Calculated properties

HfN₅Zr₄ (R3̄m)
functional: LAK
electronic density of states near the Fermi level (within about 0.4 eV): 0.321 states/eV per atom